Simulation summary

According to r2SCAN on HSE06 geometries, H at an interstitial site adjacent to Ga on the Sn site in tetragonal rutile SnO2 (charge +1, spin 1/2, about C1 symmetry, nucleus: Sn with 6 O at 2.06 to 2.07 Å, 4.77 Å from the atom with the most spin) (remark: the isotropic part lacks core polarization) has an isotropic ¹¹⁹Sn hyperfine coupling constant A_iso of 27.3 MHz and a ¹¹⁹Sn dipolar hyperfine coupling T (A∥ = a_iso + 2T) of -0.50 MHz.